DFT results

CsSrAs in Pnma / r²SCAN+rVV10 / electron density-of-states effective mass: 0.55 m₀ / electron effective density of states (Nc) at 300 K: 1e+19 cm^-3 / energy difference between the first and second conduction bands: 0.13 eV / hole eff. mass: 3.6 m₀ / hole DOS effective mass: 8.4 m₀ / effective density of states in the valence band at 300 K: 6.1e+20 cm^-3
Ba₂MnO₄ in I4/mmm / r²SCAN+U / electron density-of-states effective mass: 1.5 m₀ / electron effective density of states (Nc) at 300 K: 4.4e+19 cm^-3 / E(next same-spin CB) − E(lowest CB): 1.35 eV / hole eff. mass: 1.7 m₀ / hole DOS effective mass: 4.4 m₀ / effective density of states in the valence band at 300 K: 2.3e+20 cm^-3
BaSnTe₂ in P4/mmm / r²SCAN+rVV10 / electron density-of-states effective mass: 0.37 m₀ / electron effective density of states (Nc) at 300 K: 5.6e+18 cm^-3 / energy difference between the first and second conduction bands: 0.02 eV / hole eff. mass: 0.15 m₀ / hole DOS effective mass: 0.24 m₀ / effective density of states in the valence band at 300 K: 3e+18 cm^-3
BaH2 in Pnma / r2SCAN / electron density-of-states effective mass: 1.7 m₀ / electron effective density of states (Nc) at 300 K: 5.5e+19 cm^-3 / energy difference between the first and second conduction bands: 0.00 eV / hole eff. mass: 1.6 m₀ / hole DOS effective mass: 2.8 m₀ / effective density of states in the valence band at 300 K: 1.1e+20 cm^-3
Cu₂MnAsO₆ in P1 / r²SCAN+U / electron density-of-states effective mass: 1.3 m₀ / electron effective density of states (Nc) at 300 K: 3.7e+19 cm^-3 / E(next same-spin CB) − E(lowest CB): 0.37 eV / opposite-spin CB edge relative to the overall CB minimum: 0.36 eV / hole eff. mass: 4.0 m₀ / hole DOS effective mass: 4.3 m₀
C2H4N8O2Rb2 in P21/c / r²SCAN+rVV10 / electron density-of-states effective mass: 5.9 m₀ / electron effective density of states (Nc) at 300 K: 3.6e+20 cm^-3 / energy difference between the first and second conduction bands: 0.00 eV / hole eff. mass: 5.1 m₀ / hole DOS effective mass: 10 m₀ / effective density of states in the valence band at 300 K: 8.1e+20 cm^-3
Pd₂GeO₆ in Pnnm / r2SCAN / electron density-of-states effective mass: 2.5 m₀ / electron effective density of states (Nc) at 300 K: 1e+20 cm^-3 / energy difference between the first and second conduction bands: 0.69 eV / hole eff. mass: 2.7 m₀ / hole DOS effective mass: 6.3 m₀ / effective density of states in the valence band at 300 K: 3.9e+20 cm^-3
PtSn(NH3)4Cl6 in Cmce / r²SCAN+rVV10 / electron density-of-states effective mass: 1.4 m₀ / electron effective density of states (Nc) at 300 K: 4e+19 cm^-3 / energy difference between the first and second conduction bands: 0.60 eV / hole eff. mass: 45 m₀ / hole DOS effective mass: 24 m₀ / effective density of states in the valence band at 300 K: 3e+21 cm^-3
KCo(SeO₄)₂ in C2/m / r²SCAN+U / electron density-of-states effective mass: 9.7 m₀ / electron effective density of states (Nc) at 300 K: 7.6e+20 cm^-3 / E(next same-spin CB) − E(lowest CB): 0.08 eV / hole eff. mass: 6.1 m₀ / hole DOS effective mass: 8.3 m₀ / effective density of states in the valence band at 300 K: 6e+20 cm^-3
2H-LiNbS₂ / r2SCAN / electron density-of-states effective mass: 2.0 m₀ / electron effective density of states (Nc) at 300 K: 7.2e+19 cm^-3 / energy difference between the first and second conduction bands: 0.45 eV / hole eff. mass: 0.58 m₀ / hole DOS effective mass: 0.58 m₀ / effective density of states in the valence band at 300 K: 1.1e+19 cm^-3
Cs₃ScSb₂ in Ibam / r²SCAN+rVV10 / electron density-of-states effective mass: 0.73 m₀ / electron effective density of states (Nc) at 300 K: 1.6e+19 cm^-3 / energy difference between the first and second conduction bands: 0.26 eV / hole eff. mass: 0.69 m₀ / hole DOS effective mass: 1.1 m₀ / effective density of states in the valence band at 300 K: 3e+19 cm^-3
AgAuS4 in P2/c / r2SCAN / electron density-of-states effective mass: 0.49 m₀ / electron effective density of states (Nc) at 300 K: 8.7e+18 cm^-3 / energy difference between the first and second conduction bands: 0.07 eV / hole eff. mass: 0.62 m₀ / hole DOS effective mass: 1.1 m₀ / effective density of states in the valence band at 300 K: 2.8e+19 cm^-3
Ra₃Sc₄O₉ in R3̄m / r2SCAN / electron density-of-states effective mass: 0.78 m₀ / electron effective density of states (Nc) at 300 K: 1.7e+19 cm^-3 / energy difference between the first and second conduction bands: 0.40 eV / hole eff. mass: 2.2 m₀ / hole DOS effective mass: 2.6 m₀ / effective density of states in the valence band at 300 K: 1e+20 cm^-3
Tl₂PbHgCl₄ in C2/m / r²SCAN+rVV10 / electron density-of-states effective mass: 0.64 m₀ / electron effective density of states (Nc) at 300 K: 1.3e+19 cm^-3 / energy difference between the first and second conduction bands: 1.05 eV / hole eff. mass: 0.55 m₀ / hole DOS effective mass: 0.57 m₀ / effective density of states in the valence band at 300 K: 1.1e+19 cm^-3
DyWO4Cl in C2/m / r2SCAN / electron density-of-states effective mass: 1.4 m₀ / electron effective density of states (Nc) at 300 K: 4e+19 cm^-3 / energy difference between the first and second conduction bands: 0.45 eV / hole eff. mass: 1.7 m₀ / hole DOS effective mass: 9.7 m₀ / effective density of states in the valence band at 300 K: 7.6e+20 cm^-3
C20H10O2 in C2/c / r²SCAN+rVV10 / electron density-of-states effective mass: 9.8 m₀ / electron effective density of states (Nc) at 300 K: 7.7e+20 cm^-3 / energy difference between the first and second conduction bands: 0.00 eV / hole eff. mass: 13 m₀ / hole DOS effective mass: 12 m₀ / effective density of states in the valence band at 300 K: 1e+21 cm^-3